{"formula": "low-density amorphous structure of InGaZnO4 at 4.75 grams per cubic centimetre", "case": "Ga atom (bonded to 3 O; to 4 O without the defect; 1.73 Å from the defect) at an O vacancy (charge 0; the missing O was bonded to 2 Ga and 1 Zn; nearest metals Zn at 1.3 Å, Ga at 1.6 Å, Ga at 1.7 Å, Ga at 3.5 Å and In at 3.8 Å)", "xc": "r2SCAN meta-GGA", "remark": "not checked against measurements; a learned potential made the glass; with the core hole its sign may differ", "initial-state Ga 1s binding energy relative to the average for gallium in the defect-free film [eV]": 0.37, "Ga 1s binding energy shift in the initial-state approximation, relative to the same atom without the defect [eV]": 0.63}
{"formula": "gas-phase dissociative electron attachment e⁻ + TaCl4(NEtMe) → TaCl4⁻ + NEtMe", "xc": "ωB97M-V//ωB97X-D3(BJ)", "remark": "not checked against measurements; a ground state's spin is unsure", "thermochemical threshold Eth(0 K) [eV]": 1.24}